DFT results

Compound; Symmetry; Method; Calculated least direct gap [eV]; Calculated band gap with spin-orbit coupling [eV]
trigonal CaCd2As2 (calcium cadmium arsenide); P-3m1; DFT-HSE06; 0.96; 0.87